DFT results

Compound & Symmetry & System & Method & Result \\
\hline
hexagonal Na$_3$Cl$_2$Br & P$\bar{6}$m2 & - & HSE06 & calculated smallest direct gap 5.013 eV \\
SnSSe & - & sheet & r2SCAN & lattice constant a 3.754 Å; mean distance to the nearest neighbour 2.632 Å; height between the outermost atoms 3.036 Å \\